First-principles data

hydroxylated (-111) face of monoclinic-phase HfO2 bearing 2.3 terminal and 2.3 bridging OH groups per square nanometer, surface Hf atom (bonded to 6 O, and to O of the adsorbate; 1.6 Å below the adsorbate-free surface's top heavy atom) beside intact adsorbed SiMe3(OMe), coverage 0.76 per nm² by HSE06 ΔSCF on r²SCAN+rVV10 geometries (remark: its lab check passed, but had no case like this; its calibration, in a metal, may not carry over; at best metastable, as a reacted form is lower; less sure for a transition metal in a compound) → Hf 4f7/2 binding energy (referenced to the vacuum level of the adsorbate-free surface, calibrated to one measured line) 21.61 eV